PET-OMAD-S (machine-learned potential) predicts that rhombohedral Pb4CdTe5 [R-3m] has a c44 of 26.27 GPa, a VRH Poisson's ratio of 0.332, a polycrystalline P-wave velocity of 2.797 km/s, a polycrystalline shear wave velocity of 1.402 km/s and a Debye temperature from elastic wave velocities of 147.4 K.
r²SCAN+D3(BJ)-ATM gives cubic BaSr3O4 [Pm-3m] a formation energy per atom of -2.94 eV per atom.
DFT-r2SCAN gives HfFeNiSi2 [I-4m2] (-2.4% uniaxial strain along [001]) a mean atomic volume of 13.1 Å³ per atom.
HSE06+D3 predicts that rhombohedral titanium(II) bromide [R3m] (on the lattice of TiCl2) has a frequency of the lowest Γ-point optical mode (negative values denote imaginary frequencies) of 145.0 cm^-1.
M06-SX predicts that rhombohedral Cd2Zn2Se3Te [R3m] has a computed min. direct gap of 1.398 eV.
PBEsol+SOC predicts that cubic tungstic oxide (+3.6% biaxial strain in the (111) plane, other dimensions held) has a strain energy of 55.41 meV/atom and an average of the two in-plane principal stresses (tension taken as positive) of 16.69 GPa.
PET-MAD-S 1.6 (machine-learned potential) predicts that trigonal NaLiZrF6 [P312] has a mean atomic volume of 12.3 Å³ per atom.
DFT-PBEsol gives tetragonal IrInO4 [I41md] (remark: without LO-TO splitting) a highest-frequency Γ mode without LO–TO splitting of 740 cm^-1.
r²SCAN+rVV10 gives monoclinic AuZrAsO5 [C2/c] a formation energy per atom of -1.87 eV per atom.
DFT-r2SCAN gives rhombohedral CaCu4P2 [R-3m] a frequency of the lowest Γ-point optical mode (negative values denote imaginary frequencies) of 78.96 cm^-1.
PBEsol+SOC gives rhombohedral ZnAl4As4Se [R3m] a directionally averaged hole effective mass (harmonic mean) of 0.266 m_e.
DFT-PBEsol predicts that tetragonal BaCa2Ag [P4/mmm] has a mean atomic volume of 35.4 Å³ per atom.